DFT results

Sc4BBrCl4(010) [C2/m, #12] (3.6 Å film) was studied in HSE06 (remark: doubtful: it includes the strain energy of another functional's geometry), where its surface energy γ equals 0.70 J m-2. Within PBEsol, the (11-20) surface of CaRuGa2 [R-3m] (8.4 Å film) is found to have a surface energy γ of 1.36 J m-2. The (010) surface of BaAgCrTe3 [P21/m] (8.5 Å film) was studied in WC (remark: doubtful: it includes the strain energy of another functional's geometry), where its surface energy γ equals 0.62 J m-2. AgAuMn(110) [I4mm, #107] (11.8 Å film) was studied in MS-PBEl (remark: doubtful: it includes the strain energy of another functional's geometry), where its surface energy γ equals 1.00 J m-2. Within PET-OMat-S (machine-learned potential), InNiRhMg(110) [F-43m, #216] (8.8 Å film) is found to have a surface energy γ of 1.18 J m-2. Within GAM, Pb5SSe2Te2(010) [I4mm, #107] (9.3 Å film) (remark: doubtful: it includes the strain energy of another functional's geometry) is found to have a surface energy γ of 0.14 J m-2. Within HSE06, Rh6Sc2B(111) [Fm-3m, #225] (9.1 Å film) (remark: doubtful: it includes the strain energy of another functional's geometry) is found to have a surface energy γ of 2.23 J m-2. Within optB86b-vdW, delta-Cr(111) (6.8 Å film) (remark: doubtful: it includes the strain energy of another functional's geometry) is found to have a surface energy γ of 3.94 J m-2. When Cr (Im-3m) is measured, the mean surface energy is 2.3 J/m² (solid-vapor, at the melting point). Bi2Ca2Sr2S(100) [I4/mmm, #139] (10.3 Å film) was studied in HSE06 (remark: doubtful: it includes the strain energy of another functional's geometry), where its surface energy γ equals 0.51 J m-2. Within HSE06, CuAgLa2(010) [Pmn2_1, #31] (22.4 Å film) (remark: doubtful: it includes the strain energy of another functional's geometry) is found to have a surface energy γ of 0.93 J m-2. Within PET-OMat-S (machine-learned potential), the (101) surface of IrAuSn4 [P4/mmm] (15.0 Å film) is found to have a surface energy γ of 0.43 J m-2. Within r2SCAN, GaCuNb4C2(11-20) [P-6m2, #187] (4.7 Å film) (remark: doubtful: it includes the strain energy of another functional's geometry) is found to have a surface energy γ of 2.49 J m-2. AuNaC2(110) [P4/mmm, #123] (10.5 Å film) was studied in r2SCAN, where its surface energy γ equals 0.22 J m-2. Sn2AuNi(001) [Pmmn, #59] (9.0 Å film) was studied in HSE03 (remark: doubtful: it includes the strain energy of another functional's geometry), where its surface energy γ equals 0.79 J m-2. Ir3Nb2Mg(110) [P4/mmm, #123] (6.2 Å film) was studied in PBEsol, where its surface energy γ equals 2.49 J m-2. In4CdAs4Se(11-20) [R3m, #160] (8.6 Å film) was studied in LDA (remark: doubtful: it includes the strain energy of another functional's geometry), where its surface energy γ equals 0.58 J m-2. The (001) surface of NaCrF6 [Fm-3m] (8.1 Å film) was studied in PBEsol+SOC (remark: doubtful: it includes the strain energy of another functional's geometry), where its surface energy γ equals 0.08 J m-2. OsK2CsO4(100) [I-4m2, #119] (16.0 Å film) was studied in MACE-MPA-0 (machine-learned potential), where its surface energy γ equals 0.35 J m-2. NiPd2RuGe2(100) [P4_2/nmc, #137] (5.5 Å film) was studied in PBEsol, where its surface energy γ equals 1.73 J m-2. Within HSE06, Rh8ZrSb2(001) [Immm, #71] (18.2 Å film) (remark: doubtful: it includes the strain energy of another functional's geometry) is found to have a surface energy γ of 1.90 J m-2. Within HSE06, AgCoLa2(010) [P2_1/m, #11] (4.5 Å film) (remark: doubtful: it includes the strain energy of another functional's geometry) is found to have a surface energy γ of 0.70 J m-2. The (10-10) surface of Zr3Ni4Si2 [P-62m] (21.8 Å film) was studied in PBEsol, where its surface energy γ equals 2.41 J m-2. Within MACE-MPA-0 (machine-learned potential), Nb5Ta4(100) [I4/mmm, #139] (19.7 Å film) is found to have a surface energy γ of 2.47 J m-2. Al2GaPAs2(001) [Immm, #71] (17.0 Å film) was studied in r²SCAN+D3(BJ) (remark: doubtful: it includes the strain energy of another functional's geometry), where its surface energy γ equals 0.94 J m-2.